First-principles data

MgCu2-type BaPd2, neutral Pd vacancy (V(Pd)), barium-rich, 24 atoms/cell | MACE-MPA-0 (machine-learned potential) | formation energy: 0.60 eV
Zr3TiO8 [I-42m], neutral Zr vacancy (V(Zr)) (8-fold site), 24-atom cell, μi = μi(pure element) | DFT-PBEsol | formation energy: 16.68 eV